Computed values

Formula	Space group	Case	Functional	Result
Al2WO6	P42/mnm	neutral O vacancy, O-rich	r2SCAN+U	defect formation energy 4.9 eV
SiC2H3F3	Pma2	-	HSE06	calculated band gap 7.6 eV
Zr3P2S2	Cmmm, No. 65	-	r2SCAN	volume 20 Å³/atom
NaB4P5	P-4m2, No. 115	-	r2SCAN	density 2.69 g/cm³; energy above competing phases 58 meV/atom; cohesive energy 4.70 eV/atom
Mg2Ti7O15	P2_1/m, No. 11	-	r2SCAN	largest atomic moment 0.46 μB; magnetisation 0.08 T; size of the spin polarisation at Fermi level 99 %
AgAuV2Mo2O12	P2/c, No. 13	-	r2SCAN+U	density 5.58 g/cm³; energy above competing phases 56 meV/atom
(HBr)(HI)	Pmn2_1, No. 31	-	r2SCAN+rVV10	shear modulus 5 GPa; Young's modulus 12 GPa
Ti3W2C4N	P6_3mc, No. 186	(10-10) slab	RPBE	adsorption energy of N by RPBE -0.63 eV
LuSc5WN8	Immm, No. 71	(110) slab	r2SCAN	surface energy 1.2 J/m2
CsBe5Hf6AsTe6	P-62m, No. 189	-	r2SCAN+rVV10	volume 26 Å³/atom
Ba2SrO3	Immm, No. 71	-	r2SCAN	energy of formation -2.8 eV/atom
Ti4ON	P-3m1	-	r2SCAN	bulk modulus 196 GPa
ZnGa6Ge2S14	C2	interstitial H	r2SCAN, against HSE06's band edges	defect's donor level, below the conduction-band bottom 0.79 eV; defect's deepest level, from the nearer band edge 0.79 eV; formation energy of interstitial H⁺ at the valence-band top -0.55 eV
magnesium germanium phosphide	I-42d, No. 122	-	HSE06 with spin-orbit coupling where it matters, at 300 K	density-of-states mass of the holes in HSE06 0.42 mₑ
La3RuIr2In3	P-62m	-	r2SCAN	bulk modulus 98 GPa
KTi2S4	P21/m	-	r2SCAN	energy of formation -1.6 eV/atom